Simulation summary

At the DFT (LDA) level, Chevrel-phase Mo<sub>6</sub>SnS<sub>8</sub> (remark: doubtful) shows a DOS within ~0.4 eV of E<sub>F</sub> of 0.496 states/eV per atom.
According to DFT-PBEsol, the (0001) surface of hexagonal Gd2O3 in P-3m1 (17.5 Å film) has a surface energy γ of 0.87 J m⁻².